DFT results

- Mo(110), with half a layer of O in threefold hollows (2×1), one impact of a neutral 25 eV Kr atom, incident along the normal, on a line that passes 0.97 Å from Mo 0.1 Å below the top and 1.70 Å from Mo at the top, slab at 0 K: r²SCAN molecular dynamics (remark: one trajectory, not a mean) greatest depth of the Kr (below the host's highest atom, negative above it) -0.95 Å, closest approach of the projectile to any Mo atom 1.80 Å, closest approach of the projectile to any O atom 2.57 Å, greatest recoil energy of any of the slab's Mo atoms 9.65 eV, greatest recoil energy of any of the slab's O atoms 0.62 eV